Within optB88-vdW//rev-vdW-DF2, the N(CH<sub>3</sub>)<sub>2</sub> adlayer on the Sc/Si-terminated ScSi(010) surface (c < a < b) (1.16 nm² cell) (remark: not checked against measurements; the surface itself rearranges; a forced packing, past saturation; the program warned about an electronic state) is found to have an adsorbate formation energy, averaged over all adsorbates at 6.9/nm², with respect to CH<sub>4</sub>(g), NH<sub>3</sub>(g) and H<sub>2</sub>(g) of 1.47 eV.
Within transition-state theory on rev-vdW-DF2//r²SCAN+rVV10, the reaction MoO2Cl2 → MoO2Cl* + Cl* at a full inhibitor layer of HCOOH (bound by HCOOH → CHO2* + ½ H2; 7.2 per nm²) on clean Mo(110) surface (1.54 nm² cell, gas at 10 Pa) (remark: not checked against measurements; the adsorbed precursor is ionized, so this holds only at about one per cell; the top may be a constrained point on the way into the layer; with estimated vibrations) is found to have a log10 of the rate constant from the adsorbed state in s⁻¹ at 400 °C of -0.3.
An O atom (bonded to 4 Al at 1.78 to 2.11 Å; 5.4 Å into the amorphous Al2O3 from the interface) in a stack of amorphous Al<sub>2</sub>O<sub>3</sub> on the (001) surface of bixbyite In<sub>2</sub>O<sub>3</sub> was studied in r²SCAN ΔSCF on HSE06 geometries (remark: atoms' shifts narrowly missed their lab check; one small model of the interface; includes this model's interface dipole), where its core-level O 1s binding-energy shift (relative to the mean line inside the bixbyite In2O3) equals 0.95 eV.
Rh<sub>2</sub>Si (#62) was studied in RPBE//rev-vdW-DF2, where its formation energy from the elements equals -0.70 eV atom⁻¹.
substitutional P on one Si site 5.1 Å below the Si-terminated PtSi(011) surface (axes b < a < c) was studied in RPBE on rescaled rev-vdW-DF2 geometries (remark: the same calculation in rev-vdW-DF2 missed its lab check on pure metals), where its E<sub>form</sub>(P_Si) with respect to PH<sub>3</sub>(g) − 3/2 H<sub>2</sub>(g) and solid Si equals 1.12 eV.
polar orthorhombic (Pca21) HfO2 with In on 3.12% of the cation sites and Ta on 3.12% of the cation sites (stress-free, one quasi-random Hf30InTaO64 cell, single domain, axis 1 the long one and 3 along the polarization as counted from fluorite) was studied in r²SCAN+rVV10 (remark: not checked against measurements), where its stiffness matrix element C44 equals 98 GPa, its stiffness matrix element C55 equals 97 GPa and its stiffness matrix element C66 equals 139 GPa.
the gas-phase dissociative electron attachment e⁻ + SiMe3Cl → SiMe2Cl⁻ + CH3 was studied in ωB97M-V//ωB97X-D3(BJ) (remark: not checked against measurements), where its thermodynamic energy threshold E<sub>thr</sub> at 0 K equals 2.44 eV.
Within B2GP-PLYP-D3(BJ)//ωB97X-D3(BJ), the gas-phase dissociative electron attachment e⁻ + P(iPr)Cl2 → PCl2 + iPr⁻ (remark: not checked against measurements) is found to have a thermodynamic energy threshold E<sub>thr</sub> at 0 K of 3.11 eV.
substitutional F at the Ni site 2.1 Å below the Al/Ni-terminated NiAl(110) surface was studied in RPBE on rescaled rev-vdW-DF2 geometries (remark: the same calculation in rev-vdW-DF2 missed its lab check on pure metals), where its energy to replace nickel with fluorine, using ferromagnetic solid nickel and gas-phase HF minus ½ H<sub>2</sub> as reservoirs equals 2.03 eV and its impurity segregation energy, E(this site) − E(same site type 4.2 Å deep) equals -0.06 eV.
Dichlorobis(cyclopentadienyl)hafnium adsorbed on a full inhibitor layer of aniline (bound by aniline → C6H6N* + ½ H2; 5.4 per nm²) on clean Cu(111) surface (1.48 nm² cell) was studied in transition-state theory on optB88-vdW//r²SCAN+rVV10 (remark: not checked against measurements; with estimated vibrations), where its common logarithm of k<sub>des</sub> in s⁻¹ for the molecularly adsorbed species leaving intact at 150 °C equals 11.7 and its common logarithm of k<sub>des</sub> in s⁻¹ for the molecularly adsorbed species leaving intact at 250 °C equals 12.8.
Within ωB97M-V//ωB97X-D3(BJ), dissociative electron ionisation of an isolated WF<sub>2</sub>Cl<sub>2</sub> molecule into WF<sub>2</sub>Cl⁺, atomic chlorine and 2 outgoing electrons (remark: not checked against measurements; a ground state's spin is unsure) is found to have a thermodynamic energy threshold E<sub>thr</sub> at 0 K of 12.15 eV.
Within rev-vdW-DF2//r²SCAN+rVV10, the etch step (*N)2GeF2 + HF(g) + H2O(g) → (*N)GeF3···*NH + H2O(g) (HF adding across the Ge-N back bond, with H2O as the proton's relay; once the site has reacted with 1 HF; Ge in place of the reacting Si atom; the site also has a dative bond to *NH2) on (0001)-oriented β-Si<sub>3</sub>N<sub>4</sub> covered by NH<sub>2</sub> and NH species at respective areal densities of 6.0 and 6.0 per nm² (1.50 nm² cell) (remark: not checked against measurements) is found to have a ΔE (separated reactants → separated products) of -0.49 eV, an energy of reaction for the most favourable site examined, with reactants and products at infinite separation of -0.64 eV, an energy change on forming the adsorbed products from the separated reactants of -1.04 eV and a desorption energy E<sub>des</sub> of the volatile product of 0.55 eV.
The 10 non-hydroxyl O atoms (those within 4 Å of the defect) at interstitial H (charge -1; as a hydroxyl; nearest metals Ga at 2.4 Å, In at 2.4 Å, Zn at 2.6 Å, In at 2.8 Å and In at 3.1 Å) in In-Ga-Zn oxide (amorphous, 10:1:1 metal atomic ratio) was studied in r2SCAN meta-GGA (remark: not checked against measurements; a learned potential made the glass; metals trap two of the electrons, and in HSE06 such forms are almost never as stable as charge +1; includes a lasting rearrangement of the glass; without the cell's charged background, about 0.2 eV higher per unit of positive charge), where its initial-state ⟨E<sub>B</sub>(defect) − E<sub>B</sub>(no defect)⟩ for the O 1s level of the same atoms equals -0.02 eV.
Within HSE06 ΔSCF on r²SCAN+rVV10 geometries, a surface Si atom (bonded to 2 O and C, and to Cl of the adsorbate; 1.9 Å below the adsorbate-free surface's top heavy atom) beside reacted BCl3 (split into CH3BCl2 (with CH3 from the slab, with no bond to the surface) and Cl (on Si)) on a-SiO<sub>2</sub> with CH<sub>3</sub> bonded to surface Si at 4.1 groups/nm² (coverage 0.69 per nm²) (remark: its lab check passed, but had no case like this; one small patch, and a learned potential made the glass; other products may be lower) is found to have a Si 2p3/2 BE (vs. E<sub>vac</sub> of the adsorbate-free surface, one-point calibration to experiment) of 107.55 eV and a XPS chemical shift of Si 2p3/2 from the substrate component of -0.56 eV.
loss of one H atom from adsorbed SiHCl to the surface, forming SiCl* and H*, on Si-terminated WSi<sub>2</sub>(112) in the tetragonal phase was studied in r²SCAN+rVV10//rev-vdW-DF2 (remark: not checked against measurements), where its reaction energy with each species adsorbed separately equals -0.20 eV.
a Ge dangling bond (backed by three O) near the interface of GeO2 on Ge(001) (3.7 Å into the amorphous GeO2 from interface 2, total charge 0, reaction: Ge• + NH3 → Ge-NH2 + H) was studied in RPBE (remark: one path at one site in one model; the bonds that change differ from those named; an end point may not be fully relaxed; the end is hardly a minimum; the products have a lower arrangement; not checked against measurements), where its final-state energy relative to the isolated neutral dangling bond and gas-phase NH<sub>3</sub> equals 2.27 eV.
Within RPBE-D3//r²SCAN+rVV10, NH2 adsorbed on bare wurtzite ZnO(10-10) (coverage 0.75 per nm², intact) (remark: not checked against measurements; a self-trapped state could be lower; the gap nearly closes, so it's sensitive to the cell and method) is found to have an adsorbate binding energy E<sub>b</sub> (more negative = stronger binding) of -1.68 eV.
Within CCSD(T) with measured sublimation enthalpies and rev-vdW-DF2's formation energy of the solid, the reaction TaCl5(g) + 3/2 Si3H8(g) → TaSi2(s) + 5/2 SiCl2(g) + 6 H2(g) is found to have a change in enthalpy on reaction, ΔH, at 298 K of 1.02 eV.
Within PBEsol + Boltzmann transport with a constant mean free path, Ni<sub>3</sub>Sn<sub>2</sub> (#62) (r2SCAN structure, axes b < a < c) (remark: the same calculation in r2SCAN missed its lab check) is found to have a low-field Hall coefficient R<sub>0</sub> for H ∥ a at T = 295 K of 1.05 ×10⁻¹⁰ m³/C, an ordinary low-field Hall coefficient R<sub>H</sub> for B ∥ b at 295 K (negative for electrons) of 2.81 ×10⁻¹⁰ m³/C, a low-field ordinary Hall coefficient R<sub>H</sub> at 295 K for B ∥ c of 0.116 ×10⁻¹⁰ m³/C and a directional mean of the ordinary Hall coefficient for ω<sub>cτ</sub> ≪ 1 at 295 K (R<sub>H</sub> < 0 for electrons) of 1.32 ×10⁻¹⁰ m³/C.
Within r²SCAN+rVV10//rev-vdW-DF2, Rh(C<sub>2</sub>H<sub>5</sub>)F<sub>3</sub>/RhAl(110) with mixed Al/Rh termination (remark: the same calculation in rev-vdW-DF2 missed its lab check) is found to have a formation energy w.r.t. Rh(s) + CH<sub>4</sub>(g) + HF(g) + H<sub>2</sub>(g) of -0.33 eV.
Within ωB97M-V//ωB97X-D3(BJ), the gas-phase dissociation Fe(dmbd)(CO)2⁻ → Fe(dmbd)(CO)⁻ + CO (dmbd: 2,3-dimethylbutadiene) (remark: not checked against measurements; a ground state's spin is unsure) is found to have a D(0 K) of 1.77 eV.
Within B2GP-PLYP-D3(BJ)//ωB97X-D3(BJ), the dissociative attachment process e + ZrH<sub>2</sub>F → H + ZrHF⁻ in the gas phase (remark: not checked against measurements; spin-contaminated) is found to have a thermodynamic energy threshold E<sub>thr</sub> at 0 K of 2.37 eV.
Within PBEsol on HSE06 geometries, a W-on-In substitution neighboring the In vacancy in InGaZnO<sub>4</sub> (#10) (Ga and Zn ordered in rows, charge +1, spin 1/2, on the In site with 6 O at a mean 2.19 Å and the In site with 6 O at a mean 2.19 Å, about C1 symmetry, nucleus: W with 6 O at 1.80 to 2.17 Å, part of the defect, 5.23 Å from the atom with the most spin) (remark: transition-metal guests' couplings missed their lab check; the PAW potential made test molecules' isotropic parts too large; the isotropic part lacks core polarization) is found to have an isotropic component of the ¹⁸³W hyperfine interaction of -0.03 MHz.
the dissociation of adsorbed CH<sub>3</sub>NC(CH<sub>2</sub>)O into adsorbed CH<sub>3</sub>NC(CH)O and H on Ru(10-11) was studied in harmonic transition-state theory on optB88-vdW//rev-vdW-DF2 (remark: the same calculation in rev-vdW-DF2 missed its lab check on barriers), where its decadic logarithm of the forward rate coefficient in s⁻¹ at 200 °C equals 8.8, its decadic logarithm of the forward rate coefficient in s⁻¹ at 300 °C equals 9.6, its decadic logarithm of the forward rate coefficient in s⁻¹ at 400 °C equals 10.2 and its 300 °C reverse rate constant per site at unit coverages, log10(k/s⁻¹) equals 7.3.
Within HSE06+D3(BJ)//r²SCAN+rVV10, a 2-atom Sb cluster on CH<sub>3</sub>-terminated Si(111), with one CH<sub>3</sub> per top-layer Si atom (unreacted with the surface) (remark: the same calculation in r2SCAN+rVV10 missed its lab check) is found to have an energy of the heaped or upright form less the flat-lying form of 0.10 eV.
Within HSE06 on r²SCAN+rVV10 geometries, tetragonal (P42/nmc) ZrO2 with Sr on 3.12% of the cation sites and compensating vacancies on 1.56% of the O sites (clamped to the polar phase's (111) plane at -3% biaxial strain, in its own lowest orientation, one quasi-random Zr31SrO63 cell) (remark: not checked against measurements; the tetragonal cell is distorted, and is tetragonal only on average) is found to have a calculated band gap E<sub>g</sub> (counting any defect levels) of 5.55 eV.
monoclinic (P21/c) ZrO2 with Ba on 3.12% of the cation sites and compensating vacancies on 1.56% of the O sites (clamped to the polar phase's (001) plane at +3% biaxial strain, in its own lowest orientation, one quasi-random Zr31BaO63 cell) was studied in r²SCAN+rVV10 (remark: not checked against measurements), where its tr(ε^S)/3 (static, relative) equals 20.5, its static out-of-plane κ at fixed strain, long and twofold axes in the film plane equals 22.2, its average ion-clamped dielectric constant ε<sub>∞</sub> equals 4.83, its ε<sub>min</sub>^S (static, smallest principal value) equals 17.5, its intermediate principal clamped static permittivity ε^S equals 21.7 and its largest principal low-frequency dielectric constant, clamped (fixed strain) equals 22.4.
Within r²SCAN with HSE06 band edges, an interstitial Mo atom in tetragonal rutile SnO<sub>2</sub> (in the growth that favours it most, with chemical potentials relative to the elements of -0.73 eV for Mo) (remark: a lower state may be missing; an unsure finite-size correction; the guest may have taken a host atom's site; not checked against measurements) is found to have a charge-state +6 formation energy (E<sub>F</sub> at the VB maximum) of -6.66 eV, a charge-state +5 formation energy (E<sub>F</sub> at the VB maximum) of -6.14 eV and a charge-state +4 formation energy (E<sub>F</sub> at the VB maximum) of -4.79 eV.
the gas-phase ion-pair formation e⁻ + CrOBr2 → CrBr2⁺ + O⁻ + e⁻ was studied in ωB97M-V//ωB97X-D3(BJ) (remark: not checked against measurements; unsure, as CCSD(T) disagrees), where its thermodynamic energy threshold E<sub>thr</sub> at 0 K equals 12.43 eV.
Within PBE0-D3(BJ)//ωB97X-D3(BJ), dissociative electron attachment to gas-phase SnOBr yielding Br⁻ and SnO (remark: not checked against measurements) is found to have a thermodynamic energy threshold E<sub>thr</sub> at 0 K of -1.66 eV.
the gas-phase ligand exchange Rh(acac)3 + BH3 → RhH(acac)2 + BH2OC(CH3)(CHC(CH3)(O)) (acac: acetylacetonate) was studied in PW6B95-D3(BJ)//ωB97X-D3(BJ) (remark: not checked against measurements), where its enthalpy change at 298 K from the separated reactants to the singlet activated complex of step 2 of 2 equals -30.3 kJ mol⁻¹.
the gas-phase reaction Y(Me-amd)3 + H2O → Y(OH)(Me-amd)2 + HMe-amd (Me-amd: N,N'-dimethylacetamidinato) was studied in PBE0-D3(BJ), where its modulus of the imaginary harmonic frequency of the transition structure equals 718 cm^-1, its d<sub>TS</sub>(O-H), breaking bond equals 1.181 Å, its d<sub>TS</sub>(Y-N), breaking bond equals 2.715 Å, its TS N-H bond distance (bond being made) equals 1.302 Å and its TS Y-O bond distance (bond being made) equals 2.304 Å.